Computed values

Crystal & Space group & Method & Remark & ΔE$_{mix}$ vs. Pm$\bar{3}$m SrPb$_{3}$ and Pm$\bar{3}$m CaPb$_{3}$ [meV per atom] \\
\hline
cubic Sr$_{3}$CaPb$_{12}$ & No. 229 & GGA-PBE & doubtful: the cell and its end members may not have kept one structure & 0.31 \\